{"compound": "baddeleyite-type HfO2", "system": "Cu_{i}, overall spin moment 1 μB when the defect charge is 0, 0 μB when it is -1", "method": "HSE06", "remark": "one charge is never the lowest (negative U); the host also self-traps holes; such energies were too low in their lab check", "vertical emission energy if radiative (hole capture at charge -1) [eV]": 3.72, "vertical photoionization energy (hole release from charge 0) [eV]": 5.67}
{"compound": "beta-Si3N4", "system": "V_{N}–V_{Si} complex, 3-coordinate N site, mean N–Si bond length 1.73 Å, spin-only moments 0 μB (charge -1) and 1 μB (charge -2), charge -1 in a higher-lying local minimum", "method": "HSE06", "remark": "a lower electronic state was found; one charge is never the lowest (negative U); such energies were too low in their lab check", "vertical emission energy if radiative (electron capture at charge -1) [eV]": 4.60, "vertical photoionization energy (electron release from charge -2) [eV]": 5.46, "vertical emission energy if radiative (hole capture at charge -2) [eV]": 0.31, "vertical photoionization energy (hole release from charge -1) [eV]": 1.17}